DFT results

At the LAK on r2SCAN geometries level, an O atom (bonded to 1 In and 2 Ga at 1.81 to 2.09 Å) in amorphous mixed oxide of indium, gallium and zinc in the atomic proportions 1:4:1 (defect-free, quenched sample 5) (remark: such values missed their lab check; a learned potential made the glass) shows a quadrupole coupling C_Q of ¹⁷O of 4.76 MHz.
At the HSE06 on r2SCAN geometries level, interstitial Li at the threading edge (a-type) dislocation in AlN (P63mc) (Burgers vector 1/3⟨11-20⟩, line along [0001], glide plane (1-100), core structure: 4 ring, one defect per 10.0 Å of line) (remark: the same calculation in r2SCAN missed its lab check in Si; the clean core has a lower form, which was corrected for; the core shifts or is rebuilt, so it depends on the defects' spacing) shows a binding energy to the dislocation (positive if they attract, charge +1) of 1.53 eV.
At the r2SCAN meta-GGA level, an O atom (bonded to 3 In and 1 Zn; 2.98 Å from the defect) at interstitial H (charge -1; as a hydroxyl; nearest metals Zn at 2.4 Å, In at 2.6 Å, In at 2.9 Å, In at 3.0 Å and In at 3.0 Å) in indium zinc oxide (amorphous, 5 In per 1 Zn) (remark: not checked against measurements; a learned potential made the glass; the structure isn't a minimum in HSE06; it may ionize in a larger cell; metals trap two of the electrons, and in HSE06 such forms are almost never as stable as charge +1; includes a lasting rearrangement of the glass; without the cell's charged background, about 0.2 eV higher per unit of positive charge; with the core hole its sign may differ) shows an initial-state O 1s binding-energy shift (relative to its element's mean in the defect-free film) of -0.21 eV and an initial-state O 1s binding-energy shift (relative to the same atom without the defect) of -0.25 eV.
At the HSE06 hybrid DFT level, Si_C–As_Si in 4H-SiC (4H polytype, charge 0, spin 1/2, on the hexagonal site of C and the quasi-cubic site of Si, about Cs symmetry) (remark: this charge is never the stable one) shows a net spin on all the As atoms of 0.16 electrons, a net spin on all the C atoms of 0.51 electrons and a net spin on all the Si atoms of 0.33 electrons.
At the HISS level, missing As atom near the interface of an Al2O3 film on In0.5Ga0.5As(110) (9.1 Å into the In0.5Ga0.5As from interface 2, the lower (110) face of In0.5Ga0.5As against Al2O3, at a site bonded to 2 Ga + 2 In) (remark: one site in one model; shallow levels aren't counted) shows a stable charge across the gap of In0.5Ga0.5As of 1 e.
According to RPBE, cubic V (Im-3m) (in tension along [100], other stresses relaxed) (remark: past the first instability in r2SCAN) has a true tensile stress (at 20% tensile strain) of 15.5 GPa.
According to HSE06 ΔSCF on r2SCAN geometries, an O atom (neighbours Ga at 1.85 Å (which has 4 O), In at 2.19 Å (6 O), In at 2.22 Å (4 O); 3.24 Å from the defect) at an O vacancy (charge 0; the missing O was bonded to 3 In and 1 Zn; nearest metals In at 1.9 Å, Zn at 1.9 Å, In at 2.1 Å, In at 3.2 Å and Zn at 3.5 Å) in amorphous mixed oxide of indium, gallium and zinc in the atomic proportions 3:2:1 (remark: not checked against measurements; a learned potential made the glass; it may ionize in a larger cell) has a core-level O 1s binding-energy shift (relative to its element's mean in the defect-free film) of -0.71 eV.
At the r2SCAN+rVV10 level, the reaction N-H* + Ti(NMe2)4 → N-Ti(NMe2)3* + HNMe2 (first ligand exchange) on Si(100)-(2×1) fully terminated by H–Si–Si–NH2 dimers, all oriented the same way along the row (1.18 nm² cell) shows a change in the cell's outward dipole (at the transition state, from the surface before the step) of 0.29 e Å, a Hirshfeld charge of the reacting H atom (at the transition state) of 0.04 e, a Hirshfeld charge of the reacting Ti atom (at the transition state) of 0.87 e and a change in the cell's outward dipole (after the step, with any gaseous product gone, from the surface before the step) of 0.33 e Å.
According to DFT-LDA, ZrO2 (polar orthorhombic, No. 29) doped with Al on 3.12% of cation sites and H on 1.56% of anion sites (stress-free, one quasi-random Zr31AlO63H cell) has a mean static permittivity (at fixed strain) of 24.5, a static permittivity along the long axis a (at fixed strain) of 20.9, a static permittivity along b (at fixed strain) of 26.5 and a static permittivity along the polar axis c (at fixed strain) of 26.0.
According to r2SCAN-D4/SMD//B3LYP-D4, H3PO4-mediated Ge–O bond scission in the GeO2 model cluster Ge(OH)3-OGe(OH)3 in water (6 further explicit waters, etchant at 1 mol/L, associative path) (remark: this method missed its lab check; B3LYP-D4 and ωB97M-V disagree, so the saddle may be misplaced) has a Gibbs energy barrier at 25 °C (largest rise from the reactants or any minimum reached first) of 32.9 kJ/mol and a log10 of the Eyring rate per bond in s⁻¹ (25 °C, 1 mol/L of etchant) of 7.0.
According to r2SCAN + dilute-defect thermodynamics, orthorhombic Al6Re (Cmcm) (0.2 at.% excess Al) (remark: this method missed its lab check on diffusion in compounds; a lower path may exist; may depend on the cell's size) has an effective activation energy at 300 °C of diffusion by the divacancy, formation plus migration (along a) of 4.67 eV.
At the r2SCAN+rVV10 level, a C atom (bonded to H, O and 2 C) of intact adsorbed iPrOH on bare TiO2 anatase (101) surface (coverage 0.86 per nm²) shows a bond length C-H of 1.09 Å, a bond length C-O of 1.46 Å, a bond length C-C of 1.51 Å and a height above the adsorbate-free surface's top heavy atom of 2.2 Å.
At the ωB97M-V/SMD//B3LYP-D4 level, the Si–Si oxidation reaction between the HO2⁻ anion and the SiH(SiH3)2–SiH3 molecular cluster model of silicon in water (1 further explicit water, etchant at 1 mol/L, multistep oxidation) (remark: this method missed its lab check; the change with temperature is unreliable; with so few waters the barrier may be far off) shows a Gibbs energy barrier at 80 °C (largest rise from the reactants or any minimum reached first) of 38.5 kJ/mol and a log10 of the Eyring rate per bond in s⁻¹ (80 °C, 1 mol/L of etchant) of 7.2.
According to PBEsol ΔSCF on r2SCAN+rVV10 geometries, an N atom (bonded to N and C, and to Hf of the surface) of intact adsorbed benzotriazole on clean m-HfO2(-111) (coverage 0.76 per nm²) (remark: its lab check passed, but had no case like this; at best metastable, as a reacted form is lower; less sure, as electrons probably drifted into a level that the hole pulls down) has a core-level N 1s binding energy (from the vacuum level of the adsorbate-free surface, calibrated to one measured line) of 406.11 eV.
At the DFT (PBEsol) level, P21/c ZrO2 with 9.38% of the cations replaced by Y and 9.38% by V (stress-free, one quasi-random Zr26Y3V3O64 cell) (remark: not checked against measurements; the polar phase is strongly distorted) shows an energy relative to the polar Pca21 phase of -22.4 meV per formula unit.
According to RPBE//r2SCAN+rVV10, the reaction In-O-H* + Zr(NMe2)4 → In-O-Zr(NMe2)3* + HNMe2 (next cycle's ligand exchange; following O-H* + InMe3 → O-InMe2* + CH4 and then O-InMe2* + H2O → O-InMe(OH)* + CH4 and then O-InMe(OH)* + H2O → O-In(OH)2* + CH4; the grafted In is bonded to one O and one OH of the surface) on hydroxylated α-cristobalite SiO2(101) (single silanols, 4.9 OH/nm²) (1.63 nm² cell) (remark: not checked against measurements; the starting surface has a lower form) has an adsorption energy before reaction (negative if bound) of -0.32 eV, a reaction energy (from the separated reactants to the separated products) of -0.94 eV, a reaction energy (from the separated reactants to the separated products, at the best site found) of -0.85 eV, a reaction energy (from the separated reactants to the adsorbed products, before desorption) of -1.22 eV and a desorption energy of the gaseous product of 0.28 eV.